monoclinic BaMg<sub>11</sub>Al (C2/m) by r²SCAN => unscreened free-carrier plasma energy ħω_p 4.07 eV, lowest of the three principal unscreened plasma energies 3.42 eV, lowest plasmon energy 10.49 eV, plasmonic quality factor −ε<sub>1</sub>/ε<sub>2</sub> at 633 nm 1.4, opaque-surface solar absorptance α<sub>sol</sub> 20 %, visible light transmission (VLT) through a 10 nm film 21 %
monoclinic FePO<sub>4</sub>·H<sub>2</sub>O (C2/c) by r2SCAN+U => b-axis electron effective mass 32 mₑ, m<sub>e</sub>* at 19° from c 40 mₑ, CB effective mass m<sub>e</sub>* at 19° from the a* direction 47 mₑ
tetragonal CaCo<sub>2</sub>P<sub>2</sub> (I4/mmm) by r²SCAN => net magnetic moment μ 0.28 μ_B/atom
Hf3Pt12Zn (P4/mmm) by r²SCAN (remark: metallic, and in good metals electrons carry most of the heat) => B/G ratio 2.41, speed of sound (longitudinal) 4.43 km/s, transverse speed of sound 2.29 km/s, Debye sound velocity v<sub>D</sub> 2.56 km/s, T<sub>D</sub> 304 K, glass limit of κ<sub>lat</sub> 0.80 W/(m·K)
orthorhombic NbCoNiPt (Pmmm) by r²SCAN => Pt 5d PDOS per atom integrated over occupied states 8.9, occupied Pt 5d band centre relative to E<sub>F</sub> -4.73 eV
tetragonal Ca<sub>2</sub>RhIr<sub>3</sub>Si<sub>4</sub> (P-4m2) by r²SCAN => R at λ = 450 nm 49 %, R at λ = 550 nm 56 %, R at λ = 633 nm 58 %, R at λ = 650 nm 59 %
monoclinic RbKGeSe<sub>2</sub>S (C2/m) by r2SCAN+rVV10 => formation energy per atom -1.05 eV per atom
Mn5Co6Ru (Cmmm) by r²SCAN => average net Bader charge per Mn atom 0.50 e, average net Bader charge per Co atom -0.35 e, average net Bader charge per Ru atom -0.40 e
triclinic NbI<sub>5</sub> (P-1) by r2SCAN shifted to the HSE06 gap + spin-orbit coupling => real part of the refractive index at 589 nm with the electric field 30° off the b axis 2.49, RI at 589 nm (42° from the c axis) 2.54, refractive index n at 48° from [100] (λ = 589 nm) 3.06
triclinic C<sub>29</sub>H<sub>35</sub>NO<sub>6</sub> (P1) by r2SCAN+rVV10 => average net Bader charge per C atom 0.24 e, average net Bader charge per H atom 0.04 e, average net Bader charge per O atom -1.19 e, average net Bader charge per N atom -1.20 e
TiMo3Ga2C2 (P3m1) by r²SCAN (remark: metallic, and in good metals electrons carry most of the heat) => κ<sub>e</sub> (Wiedemann–Franz, 300 K) 20 W/(m·K), B/G ratio 1.72, speed of sound (longitudinal) 6.61 km/s, transverse speed of sound 3.78 km/s, Debye sound velocity v<sub>D</sub> 4.20 km/s, T<sub>D</sub> 529 K, glass limit of κ<sub>lat</sub> 1.4 W/(m·K)
orthorhombic LaCu<sub>5</sub>Al<sub>7</sub> (Imm2) by r²SCAN => second-order elastic constant C<sub>44</sub> 70.1 GPa, second-order elastic constant C<sub>55</sub> 77.4 GPa, second-order elastic constant C<sub>66</sub> 78.0 GPa
triclinic LiH<sub>4</sub>IO<sub>6</sub>·H<sub>2</sub>O (P-1) by r2SCAN+rVV10 => Li-site V<sub>zz</sub> 0.121 ×10²¹ V/m², η<sub>Q</sub>(Li) 0.44, size of the Li NMR quadrupolar coupling C<sub>Q</sub> 0.117 MHz, highest Li NQR frequency 0.060 MHz, I-site V<sub>zz</sub> -22.3 ×10²¹ V/m², η<sub>Q</sub>(I) 0.12
NiIr3 (Imm2) by r²SCAN => Drude plasma frequency 5.87 eV, rms band velocity at the Fermi level 4.61 ×10⁵ m/s, ρλ 7.38 ×10⁻¹⁶ Ω m², ħω_p,min 4.76 eV, ħω_p (max) 6.93 eV, best-axis ρλ 5.90 ×10⁻¹⁶ Ω m²
Bi3V16O32 (P1) by r2SCAN+U => Bi 6s PDOS per atom integrated over occupied states 1.8, centre of gravity of the occupied Bi 6s states with respect to the top of the valence band -10.58 eV, Bi 6p PDOS per atom integrated over occupied states 1.7, centre of gravity of the occupied Bi 6p states with respect to the top of the valence band -4.06 eV, V 3d PDOS per atom integrated over occupied states 3.0, centre of gravity of the occupied V 3d states with respect to the top of the valence band -3.35 eV
orthorhombic La<sub>3</sub>Y<sub>3</sub>Au<sub>4</sub> (Amm2) by r²SCAN => net spin moment with SOC 0.44 μB per formula unit